r²SCAN predicts that cubic LaAu$_{4}$Sn$_{12}$ (Im-3, cubic) has a density of states at the Fermi energy of 0.31 per eV per atom. r²SCAN predicts that monoclinic Sc$_{6}$Sb$_{5}$Se (C2/m, monoclinic) has a reflectance at a wavelength of 450 nm of 43 %, a reflectance at a wavelength of 550 nm of 42 %, a reflectance at a wavelength of 633 nm of 43 % and a reflectance at a wavelength of 650 nm of 42 %. HSE06 predicts that tetragonal HgInF (P4/nmm, tetragonal) has a calculated band gap in the presence of spin-orbit coupling of 0.00 eV. r²SCAN gives monoclinic ZnSnP$_{4}$O$_{12}$ (C2/c, monoclinic) a conduction-band density-of-states effective mass of 2.7 m_0, an effective density of states in the conduction band at 300 K of 1.1e+20 cm^-3, an energy separation to the next conduction band of 0.12 eV, a hole effective mass m$_{h}$* of 9.4 m_0, an effective hole mass for density of states calculations of 7.4 m_0 and an effective density of states in the valence band at 300 K of 5e+20 cm^-3.